DFT results

Formula & Symmetry & System & Theory & Average electron effective mass [m0] \\
\hline
YSb2BN4 & Cm, No. 8 & at 6 GPa & GGA-PBEsol & 0.44 \\